DFT results

Q: What does DFT-PBEsol give for NiAgPd2In2 (space group No. 156)?
A: The density of states within about 0.2 eV of the Fermi energy is 0.444 states/eV per atom.

Q: What does hybrid DFT (HSE06) give for Co2Ag2Ru (space group I4mm)?
A: The calculated E_gap is 0.0 eV.

Task: estimate the vdW-DF-cx result for Nb3SnS6 (space group P6322).
Answer: density of states within about 0.4 eV of the Fermi energy 0.345 states/eV per atom

Task: estimate the TM result for TaNbWMo (space group P4222).
Answer: density of states within about 0.4 eV of the Fermi energy 0.747 states/eV per atom

Task: estimate the PBEsol+U result for NaLaTi2O6 (space group No. 123) (remark: doubtful).
Answer: CBM effective mass 0.68 m0

Task: estimate the hybrid DFT (HSE06) result for CrMoPAs3 (space group No. 8).
Answer: volume 15 Å³ per atom

Task: estimate the DFT (r2SCAN) result for MgCd5S6 (space group C222).
Answer: calculated E_gap 1.9 eV

Task: estimate the PET-OMat-S (machine-learned potential) result for Hf2MnCo3 (space group No. 194) (remark: not the ground state).
Answer: volume 14 Å³ per atom